Compound; Case; Functional; Remark; ⁷¹Ga quadrupole coupling constant (C_Q) [MHz]; Quadrupolar asymmetry
non-crystalline InGaZnO₄ formed by cooling at 3 kelvin per picosecond; "Ga atom (bonded to 5 O; 3.45 Å from the defect) at an O vacancy (charge 0; the missing O was bonded to 3 In and 1 Zn; nearest metals Zn at 1.7 Å, In at 1.8 Å, In at 2.6 Å, In at 3.1 Å and In at 3.3 Å)"; r2SCAN meta-GGA; "such values missed their lab check; a learned potential made the glass"; 17.4; 0.29